First-principles data

bare Mo(110) vs. the (0001) face of β-Si3N4 with 6.0 OH and 6.0 NH per nm², initial uptake of Mo(CO)6 with no inhibitor, precursor at 10 Pa by transition-state theory on r2SCAN+rVV10 (no better than guessing on published processes) (remark: this method missed its lab check on sticking probabilities; first steps on ideal surfaces, not a film's selectivity; the slab has a lower form; this approach missed its lab check on selectivity; uptake on Mo(110) may be too high) → log10 of the uptake rate on Mo(110) over that on hydroxylated Si3N4 at 150 °C 15.2, log10 of the uptake rate on Mo(110) over that on hydroxylated Si3N4 at 250 °C 13.1, log10 of the uptake rate on Mo(110) over that on hydroxylated Si3N4 at 350 °C 11.6